DFT results

TiO2 (titania) (space group P4_2/mnm, No. 136), rutile-type structure, shear on (110) along [001], other stresses relaxed
functional: DFT (PBEsol)
remark: past the first instability in r2SCAN
shear stress based on instantaneous area at a shear strain γ of 24.5%: 21.5 GPa
shear stress based on instantaneous area at a shear strain γ of 26.2%: 20.9 GPa
shear stress based on instantaneous area at a shear strain γ of 28%: 19.9 GPa

BAs (boron monoarsenide) (space group F-43m, No. 216), under (001)[110] shear, all other stress components relaxed
functional: RPBE
shear stress based on instantaneous area at a shear strain γ of 1.4%: 1.98 GPa
shear stress based on instantaneous area at a shear strain γ of 3.5%: 4.91 GPa
shear stress based on instantaneous area at a shear strain γ of 7%: 9.69 GPa
shear stress based on instantaneous area at a shear strain γ of 10.5%: 14.2 GPa
shear stress based on instantaneous area at a shear strain γ of 14%: 18.2 GPa
shear stress based on instantaneous area at a shear strain γ of 17.5%: 21.7 GPa

NbN (space group Fm-3m), in shear on (111) along [1-10], other stresses relaxed
functional: DFT (PBEsol)
remark: in r2SCAN the structure is unstable, or nearly so, even before it's strained
shear stress based on instantaneous area at a shear strain γ of 12.2%: 13.1 GPa
shear stress based on instantaneous area at a shear strain γ of 14%: 13.5 GPa

RhSi (rhodium monosilicide) (space group P2_13, No. 198), B20 structure, shear plane (001), shear direction [110], other stress components held at zero
functional: r2SCAN meta-GGA
shear stress based on instantaneous area at a shear strain γ of 20.1%: 15.7 GPa
shear stress based on instantaneous area at a shear strain γ of 21%: 15.7 GPa
shear stress based on instantaneous area at a shear strain γ of 21.9%: 15.4 GPa
shear stress based on instantaneous area at a shear strain γ of 22.8%: 14.8 GPa
shear stress based on instantaneous area at a shear strain γ of 24.5%: 13.5 GPa

InN (indium(III) nitride) (space group P6_3mc, No. 186), wurtzite-type, sheared along [1-100] on (0001) with the remaining stresses relaxed to zero
functional: RPBE
shear stress based on instantaneous area at a shear strain γ of 21%: 8.09 GPa
shear stress based on instantaneous area at a shear strain γ of 24.5%: 8.88 GPa
shear stress based on instantaneous area at a shear strain γ of 28%: 9.50 GPa
shear stress based on instantaneous area at a shear strain γ of 31.5%: 9.93 GPa
shear stress based on instantaneous area at a shear strain γ of 35%: 10.1 GPa
shear stress based on instantaneous area at a shear strain γ of 36.8%: 10.1 GPa

SiC (space group P63mc), wurtzite structure, in shear on (0001) along [1-100], other stresses relaxed
functional: DFT (PBEsol)
shear stress based on instantaneous area at a shear strain γ of 21%: 26.4 GPa
shear stress based on instantaneous area at a shear strain γ of 24.5%: 29.0 GPa
shear stress based on instantaneous area at a shear strain γ of 28%: 30.9 GPa
shear stress based on instantaneous area at a shear strain γ of 31.5%: 31.8 GPa
shear stress based on instantaneous area at a shear strain γ of 33.2%: 31.6 GPa
shear stress based on instantaneous area at a shear strain γ of 35%: 29.2 GPa

BaTiO3 (space group P4mm), tetragonal perovskite structure, in shear on (010) along [101], other stresses relaxed
functional: RPBE
remark: in r2SCAN the structure is unstable, or nearly so, even before it's strained; the structure may change to another form before the highest stress
shear stress based on instantaneous area at a shear strain γ of 9.6%: 3.90 GPa
shear stress based on instantaneous area at a shear strain γ of 10.5%: 3.98 GPa
shear stress based on instantaneous area at a shear strain γ of 11.4%: 4.13 GPa
shear stress based on instantaneous area at a shear strain γ of 12.2%: 4.31 GPa
shear stress based on instantaneous area at a shear strain γ of 13.1%: 4.50 GPa
shear stress based on instantaneous area at a shear strain γ of 14%: 4.71 GPa

Si2N2O (space group Cmc21), sinoite structure, axes c < b < a, in shear on (001) along [110], other stresses relaxed
functional: RPBE
shear stress based on instantaneous area at a shear strain γ of 21%: 14.2 GPa
shear stress based on instantaneous area at a shear strain γ of 24.5%: 16.2 GPa
shear stress based on instantaneous area at a shear strain γ of 28%: 17.7 GPa
shear stress based on instantaneous area at a shear strain γ of 28.8%: 17.8 GPa
shear stress based on instantaneous area at a shear strain γ of 29.5%: 17.9 GPa
shear stress based on instantaneous area at a shear strain γ of 31.5%: 17.7 GPa